copper tungsten oxide Cu3WO6 (Pa-3), V_O[0] defect, O-rich
functional: DFT-r2SCAN
formation energy: 2.99 eV

actinium scandium germanide AcScGe (I4/mmm)
functional: DFT-r2SCAN
formation energy: -0.74 eV/atom